We ran r²SCAN on the (111) surface of Ca2Si (space group Fm-3m) (16.6 Å film) and found that its surface energy γ is 0.55 J/m².
When a SnSSe(110) slab (space group I41md) (10.6-Å-thick slab) is calculated with r²SCAN (remark: doubtful: it includes the strain energy of another functional's geometry), the surface energy γ is 0.33 J/m².
We ran DFT-LDA on a B2 nickel monoaluminide(110) slab (10.1-Å-thick slab) (remark: doubtful: it includes the strain energy of another functional's geometry) and found that its surface energy γ is 2.01 J/m².
When a GeSiO4(110) slab (space group I41md) (4.3-Å-thick slab) is calculated with GGA-PBEsol, the surface energy γ is 1.09 J/m².
When a (10-10) slab of manganese iron telluride (MnFeTe2) (space group P-3m1) (10.6-Å-thick slab) is calculated with DFT-LDA (remark: doubtful: it includes the strain energy of another functional's geometry), the surface energy γ is 0.91 J/m².
We ran GGA-PBEsol on a Pb3S2Se(100) slab (space group C2/m) (12.9-Å-thick slab) (remark: doubtful: it includes the strain energy of another functional's geometry) and found that its surface energy γ is 0.48 J/m².
When a hafnium titanate(010) slab (space group P21212) (10.1-Å-thick slab) is calculated with GGA-PBEsol, the surface energy γ is 1.27 J/m².
When a Ga3PAsSb(100) slab (space group Imm2) (8.1-Å-thick slab) is calculated with GGA-PBE, the surface energy γ is 0.52 J/m².
We ran DFT-LDA on a (100) slab of tungsten titanium oxide (WTiO4) (space group Pmma) (3.9-Å-thick slab) (remark: doubtful: it includes the strain energy of another functional's geometry) and found that its surface energy γ is 0.95 J/m².
We ran GGA-PBEsol on a PdPtSbSn(11-20) slab (space group P3m1) (8.2-Å-thick slab) and found that its surface energy γ is 1.08 J/m².
We ran MACE-MPA-0 (machine-learned potential) on the (010) surface of RhCoPt2 (space group C2/m) (5.4 Å film) and found that its surface energy γ is 2.10 J/m².
We ran r²SCAN on a phenacite-type germanium nitride(0001) slab (7.7-Å-thick slab) (remark: doubtful: it includes the strain energy of another functional's geometry) and found that its surface energy γ is 2.28 J/m².
When the (100) surface of TiGeSi (space group Fdd2) (3.7 Å film) is calculated with PW91 (remark: doubtful: it includes the strain energy of another functional's geometry), the surface energy γ is 1.51 J/m².
When a hexagonal close-packed lutetium(0001) slab (5.5-Å-thick slab) is calculated with PET-OMat-S (machine-learned potential), the surface energy γ is 0.88 J/m².
We ran GGA-PBE on an iridium ditelluride(10-10) slab (space group P-3m1) (10.2-Å-thick slab) and found that its surface energy γ is 0.68 J/m².
We ran MACE-MPA-0 (machine-learned potential) on an Al5InP3As3(010) slab (space group Cm) (17.9-Å-thick slab) and found that its surface energy γ is 0.63 J/m².